DFT results

intergranular diffusion of Ge along the Σ5 (310)[001] symmetrical tilt boundary in fcc Au | DFT (PBEsol) (remark: the same calculation in r2SCAN missed its lab check; may depend on the cell's width) | activation energy including any defect formation (along [001]) 0.73 eV | activation energy in the easiest direction minus the bulk's -0.29 eV | activation energy in the easiest direction minus the bulk's, plus the segregation energy -0.93 eV